With r2SCAN+rVV10, we obtain for Bi on S's site in Ge4SeS3 (P-1) (an ordered alloy, on the 2i site with 3 Ge neighbours at a mean 2.43 Å) (remark: this charge state isn't settled) a distance between Bi and its nearest neighbor Ge in the +1 charge state of 2.75 Å and a Bi off-site displacement, q = +1 of 0.10 Å.